compound  space group  case  theory  remark  result  measured
CsKSb3  Fmmm, No. 69  Sr substitutional on K (Sr_K), on 1 of 6 sublattice sites  r2SCAN meta-GGA  -  ΔE_sub -0.80 eV  -
Sc2Al3Ge2  C2/m  (100) surface, 9.6 Å film  HISS  -  N(E) within ~0.2 eV of EF 0.440 states/eV per atom  -
ScAgZn2(110) surface  F-43m, No. 216  11.3 Å thick layer  HSE03  doubtful  N(E) within ~0.2 eV of EF 0.431 states/eV per atom  -
Mn3GeSn2  P6/mmm, No. 191  Mg substitutional on Sn (Mg_Sn), on 1 of 12 sublattice sites  PBEsol+DMFT  -  largest screened d-shell local moment in the paramagnetic phase 2.485 μ_B; instantaneous d-shell moment (maximum over sites) 2.951 μ_B  -
BaSe2S(100) surface  P-421m, No. 113  14.1 Å thick layer  DFT (PBEsol)  -  calculated energy band gap 0.98 eV  -
VNiSi  Pnma  (010) surface, 7.0 Å film  r2SCAN meta-GGA  doubtful  magnetic moment 0.15 μB/atom  -
rock-salt ZrC  Fm-3m  Nb substituting for Zr, 1 in 16  r2SCAN meta-GGA  -  ΔE_sub 0.53 eV  -
NiTeS  P3m1, No. 156  -  DFT-LDA  -  calculated energy band gap 0.00 eV  -
NbOBr2  C2  -  DFT-LDA  doubtful: it includes the strain energy of another functional's geometry  enthalpy of formation -1.94 eV atom⁻¹  -
MnCr2TiSe6  R3, No. 146  -  r2SCAN meta-GGA  -  maximum local spin moment 4.221 μ_B  -
Heusler ZrNi2In(110) surface  -  4.4 Å thick layer  r2SCAN meta-GGA  -  surface energy per unit area 1.61 J m⁻²  -
Ge3S2I2  C2/m, No. 12  -  HISS+SOC  -  calculated energy band gap 1.54 eV  -
Ni8In2Bi  P4/mmm, No. 123  neutral antisite Ni on the In sublattice (Ni_In), 44-atom cell, chemical potentials of the pure elements  DFT (PBEsol)  -  ΔEf 0.81 eV  -
Ag2CdGeS4  I-42m  (100) surface, 13.9 Å film  N12  -  ionisation energy 5.97 eV  -
BaAu2Sn(11-20) surface  R-3m, No. 166  11.9 Å thick layer  rMS-RPBEl  doubtful: it includes the strain energy of another functional's geometry  surface energy per unit area 0.50 J m⁻²  -
rutile GeO2(100) surface  P42/mnm, No. 136  11.1 Å thick layer  rSCAN  -  calculated energy band gap 2.76 eV  bulk GeO2 (rutile, P42/mnm): band gap = 4.68 eV
Sr2HgP2  Cmc21, No. 36  Sb substitutional on P (Sb_P) (8-fold site), on 1 of 12 sublattice sites  r2SCAN meta-GGA  -  lattice parameter a 4.374 angstrom; unit-cell parameter b 16.64 angstrom; unit-cell edge length c 7.584 angstrom; avg. dopant–NN distance (8 neighbors) 3.200 angstrom; lattice volume change on a per-atom basis 2.141 %  -
ordered Mg0.5Hg0.5S  R-3m, No. 166  -  TASK  -  CBM effective mass 0.36 m₀  -
NbPd(110) surface  P4/mmm, No. 123  9.8 Å thick layer  r²SCAN+rVV10  -  N(E) within ~0.2 eV of EF 0.937 states/eV per atom  -
Pd4Pt4Sn  I4/mmm, No. 139  -  r2SCAN meta-GGA  -  enthalpy of formation -0.20 eV atom⁻¹  -
RuFe2Al3  P4/mmm  -  AM05  -  N(E) within ~0.4 eV of EF 0.890 states/eV per atom; spin polarisation of the electronic states near the Fermi level -49.97 %; maximum local spin moment 1.591 μ_B  -
In5AlAs3Sb3(010) surface  Amm2, No. 38  8.6 Å thick layer  DFT-LDA  doubtful: it includes the strain energy of another functional's geometry  surface energy per unit area 0.47 J m⁻²  -
IrSnSe4  C2/m, No. 12  nanosheet, 1-layer  HSE06+D3(BJ)  doubtful: it includes the strain energy of another functional's geometry  enthalpy of formation -0.19 eV atom⁻¹  -
ZrSnSe4  C2/m, No. 12  nanosheet, thickness of 2 layers  r²SCAN+rVV10  -  calculated energy band gap 0.00 eV  -